DFT results

## MoSi2 (No. 139), freestanding 1.19 nm thick membrane with (101) surface orientation, made, 12 atomic layers thick, terminated on each side by Si 0.99 Å above the next Mo plane before relaxation, ordered top-side O adsorption at 7.4×10¹⁴ atoms/cm²
DFT-r2SCAN results
adsorbate height h_O measured from the film's topmost atom: 0.81 Å
shortest O(ads)–Si interatomic distance: 1.61 Å